{"formula": "Ti4Ru5Sn", "sg": "P4/mmm", "case": "(101) surface, 9.0 Å film", "xc": "vdW-DF-cx", "density of states within about 0.2 eV of the Fermi level [states/eV per atom]": 0.479}